Simulation summary

[PET-MAD-S 1.6 (machine-learned potential)] Mg₃Hg₃Se₂S₄ (Cm), cell parameters taken from Cd₃Hg₃Se₂S₄: lowest Γ-point phonon frequency excluding acoustic modes (imaginary reported as negative) = 27.27 cm-1
[SCAN] Ta₂AuAl (I4/mmm): enthalpy of formation = -0.40 eV per atom
[PBE0] Ba₂CrSbO₆ (Fm3̄m), +1.5% equibiaxial strain in (111), other strain components zero: maximum local spin moment = 2.646 Bohr magnetons, total energy per atom referenced to zero strain = 7.155 meV/atom, direction-averaged in-plane stress σip (positive for tension) = 5.687 GPa
[PET-MAD-S 1.6 (machine-learned potential)] MgCd₃SeTe₃ (Pmm2), uniaxially strained by -2% along [010]: mean atomic volume = 32.8 Å³ per atom
[optB88-vdW] IrRhAl₂ (Fm3̄m): mean atomic volume = 13.8 Å³ per atom
[PET-OMat-S (machine-learned potential)] SrHgSi (P6₃/mmc): polycrystalline shear modulus in the Voigt-Reuss-Hill approximation = 24.35 GPa, Young's modulus (Voigt–Reuss–Hill average) = 60.95 GPa, C11 = 97.79 GPa, C12 = 10.29 GPa, C13 = 33.79 GPa, C33 = 39.61 GPa
[SCAN0] wurtzite beryllium sulphide, -1.5% (112̄0) biaxial strain: mean atomic volume = 13.9 Å³ per atom
[DFT (PBEsol)] Ti₂NbMoN₂ (P4mm): DOS within ~0.4 eV of EF = 0.550 states/eV per atom, highest Γ-point phonon frequency of the simulation cell = 676.0 cm-1
[DFT (PBEsol)] Zr₅MoC₂N₄ (P6̄m2): C33 = 499.6 GPa, C44 = 98.12 GPa, ν_VRH = 0.280, polycrystalline longitudinal sound velocity = 7.621 km s⁻¹, aggregate shear-wave velocity VS = 4.211 km s⁻¹, Debye temperature from elastic wave velocities = 614.7 K
[PET-OMAD-S (machine-learned potential)] barium thioaluminate (I422) (remark: without LO-TO splitting): ω_max(Γ) = 497 cm-1
[r2SCAN meta-GGA] TiCu₂Si (F4̄3m): DOS within ~0.2 eV of EF = 0.542 states/eV per atom, average band velocity magnitude at EF = 3.475 10⁵ m/s, Drude ħω_p (rms average over x, y and z) = 3.979 eV, product of resistivity and electron mean free path, averaged over directions = 13.33 10⁻¹⁶ Ω m²
[DFT (PBEsol)] InGaAlAs₃ (Imm2): calculated electronic band gap = 0.45 eV
[DFT (PBEsol)] Sr₄N₂HI (R3̄m), cell parameters taken from Ba₄N₂HI: static dielectric constant ε0 = 39.4
[PBE0] CdHgZn₂Te₄ (P4̄2m): C44 = 26.11 GPa, highest Γ-point phonon frequency of the simulation cell = 168.1 cm-1, ν_VRH = 0.311, polycrystalline longitudinal sound velocity = 3.358 km s⁻¹, aggregate shear-wave velocity VS = 1.759 km s⁻¹, Debye temperature from elastic wave velocities = 184.6 K
[HSE06 hybrid DFT] AlB2-type TiB2 (P6/mmm), +1.2% biaxial strain in the (10-10) plane: lowest Γ-point phonon frequency excluding acoustic modes (imaginary reported as negative) = 513.1 cm-1
[rev-vdW-DF2] NaLaTe₂ (R3̄m): electron effective mass = 0.50 m_0